First-principles data

r2SCAN predicts that monoclinic NiCo2Se4(001) (5.3 Å thick layer) has an average nearest-neighbor distance of 2.212 Å, a film thickness (nucleus to nucleus) of 4.303 Å and a min. internuclear distance of 2.184 Å. r²SCAN+SOC predicts that PuAl4(100) [Imma, no. 74] (4.4 Å thick layer) (remark: not the ground state) has a mean density of states in a window of roughly ±0.2 eV centred on E_F of 0.892 states/eV per atom, a largest local magnetic moment (spin contribution) of 5.253 μ_B and a magnitude of the largest atomic orbital magnetic moment of 1.466 μ_B. r2SCAN gives the V_O^{×} defect (site 3 of 4) in CaPbTi2O6 [Amm2, no. 38] (pure-element reservoirs, 30-atom supercell) an E_form of 5.57 eV. r2SCAN gives MgPt4Pd4 [I4/mmm, no. 139] a mean density of states in a window of roughly ±0.4 eV centred on E_F of 0.963 states/eV per atom, a shear modulus (VRH average) of 71.82 GPa, a Hill-averaged Young's modulus of 192.7 GPa, an elastic stiffness c11 of 293.3 GPa, an elastic stiffness c12 of 129.7 GPa and an elastic stiffness c13 of 178.8 GPa. HSE06 gives the (010) surface of SrZn2Al5 [Immm] (11.0 Å film) a calculated VBM–CBM gap of 0.00 eV. rVV10 predicts that Nb4GeSe8 [C2/m, no. 12] has a formation energy per atom of -0.73 eV per atom. PBEsol predicts that Na substituting for K (site 3 of 3) in K3TaNb2O9 [Pm] (1 in 6) has a calculated largest eigenvalue gap in the neighborhood of the Fermi level of 1.923 eV and a calculated energy gap between occupied and unoccupied states of 1.923 eV. r2SCAN predicts that the V_Al^{×} defect (site 4 of 4) in Al3P2As [P-4m2, no. 115] (supercell of 48 atoms) has a mean outward relaxation of the nearest neighbours around the defect of 0.133 Å and a largest atomic shift in the host crystal of 0.178 Å.